Simulation summary

compound	system	functional	remark	CTL (+2/+1) relative to the m-ZrO₂ VBM [eV]
interstitial O near the monoclinic ZrO₂(001)/amorphous SiO₂ interface	3.6 Å into the monoclinic ZrO2 from interface 1, bonded to 1 O + 3 Zr at charge +2, bonded to 3 Zr at charge -2	DFT (r2SCAN)	one site in one model; a metastable level in HSE06; its depth differs with its charge; the same calculation in HSE06 missed its lab check	0.97